Computed values

At the v2-sregTM level, Ta substituting for W in SrWGaO5 [C2/c] (1 in 4) shows a mean density of states in a window of roughly ±0.4 eV centred on EF of 0.281 states/eV per atom.
At the DFT (r2SCAN) level, Ba2Sr7 [P-3m1, trigonal] shows a mean density of states in a window of roughly ±0.4 eV centred on EF of 1.428 states/eV per atom.
At the DFT (LDA) level, a neutral Zn vacancy in FeZn2Al6 [P-62m] (27-atom cell) shows a mean density of states in a window of roughly ±0.4 eV centred on EF of 0.500 states/eV per atom.
At the rev-vdW-DF2 level, Y2CuNi3Ge4 [P-4m2, tetragonal] shows a mean density of states in a window of roughly ±0.4 eV centred on EF of 0.462 states/eV per atom.
At the DFT (LDA) level, neutral V_Ga in Hf2In4Ga [P4/mbm, tetragonal] (supercell size: 28 atoms) shows a mean density of states in a window of roughly ±0.4 eV centred on EF of 0.597 states/eV per atom.
According to DFT (PBEsol), La2Pd4InSi3 [P-4m2, tetragonal] has a mean density of states in a window of roughly ±0.4 eV centred on EF of 0.578 states/eV per atom.
At the DFT (LDA) level, SnPt23Al8 [P4/mmm, tetragonal] shows a mean density of states in a window of roughly ±0.4 eV centred on EF of 0.440 states/eV per atom.
At the DFT (LDA) level, neutral V_In (next to 1 Hg and 5 Te) in In4HgTe3 [P2/c, monoclinic] (supercell size: 32 atoms) shows a mean density of states in a window of roughly ±0.4 eV centred on EF of 0.389 states/eV per atom.
At the r2SCAN+SOC level, Pt4PdCu7 [P-3m1, trigonal] shows a mean density of states in a window of roughly ±0.4 eV centred on EF of 0.399 states/eV per atom.
At the WC level, Ge_C (next to 1 Mo and 3 Si) in WMoSi3C5 [R3m, rhombohedral] (site fraction 1/20) (remark: doubtful: the average over energy may be far from the value at the Fermi level itself, and can even change the other way) shows a mean density of states in a window of roughly ±0.4 eV centred on EF of 0.382 states/eV per atom.
According to r2SCAN+rVV10, neutral V_Ga (site 3 of 4) in YCu4Ga8 [C2/m, monoclinic] (supercell size: 26 atoms) has a mean density of states in a window of roughly ±0.4 eV centred on EF of 0.275 states/eV per atom.
According to DFT (r2SCAN), neutral V_Si (12-fold site) in TiCo6Si5 [P2/m, monoclinic] (supercell size: 48 atoms) (remark: doubtful: it relaxed to a cell whose proportions differ from the given one's by over 8%) has a mean density of states in a window of roughly ±0.4 eV centred on EF of 0.293 states/eV per atom, an electron spin polarization in an energy window around EF of 57.86 %, a total spin moment ms of the cell of 20.29 μB and a maximum local spin moment of 0.958 μB.
According to DFT (r2SCAN), Y3Zn2Ga [P4/mmm, tetragonal] has a mean density of states in a window of roughly ±0.4 eV centred on EF of 0.682 states/eV per atom.
According to hybrid DFT (HSE06), TaNbRu6 [I4/mmm, tetragonal] has a mean density of states in a window of roughly ±0.4 eV centred on EF of 0.873 states/eV per atom.
At the hybrid DFT (HSE06) level, BaIrIn4 [Pmma] shows a mean density of states in a window of roughly ±0.4 eV centred on EF of 0.276 states/eV per atom.
According to DFT (r2SCAN), Pb_Ge in antiperovskite Ca3GeN (site fraction 1/8) has a mean density of states in a window of roughly ±0.4 eV centred on EF of 0.625 states/eV per atom.
According to HISS, neutral V_Sc in ScZrP2 [R-3m, rhombohedral] (supercell size: 52 atoms) has a mean density of states in a window of roughly ±0.4 eV centred on EF of 0.246 states/eV per atom.
According to BEEF-vdW, neutral N_i in ZrBi [P2_13, cubic] (supercell size: 32 atoms) has a mean density of states in a window of roughly ±0.4 eV centred on EF of 0.509 states/eV per atom.
At the OFR2 level, Ni11AsSi4 [Amm2] (close pair) shows a mean density of states in a window of roughly ±0.4 eV centred on EF of 0.672 states/eV per atom.
According to r2SCAN+SOC, NbW2MoTe8 [P3m1, trigonal] has a mean density of states in a window of roughly ±0.4 eV centred on EF of 0.284 states/eV per atom.
According to DFT (r2SCAN), W substituting for Ca in Sr3CaZn4 [P4/mmm] (1 in 4) has a mean density of states in a window of roughly ±0.4 eV centred on EF of 0.678 states/eV per atom.
According to r2SCAN+D3(BJ)-ATM, Nb2Te [P4/nmm] has a mean density of states in a window of roughly ±0.4 eV centred on EF of 0.630 states/eV per atom.
At the HLE17 level, W_Mo in MgMo2Si2 [P4/mbm, tetragonal] (site fraction 1/12) shows a mean density of states in a window of roughly ±0.4 eV centred on EF of 0.229 states/eV per atom.
At the hybrid DFT (HSE06) level, neutral Ag_i in Mg2Au9Ag [P4/mmm, tetragonal] (supercell size: 48 atoms) shows a mean density of states in a window of roughly ±0.4 eV centred on EF of 0.233 states/eV per atom.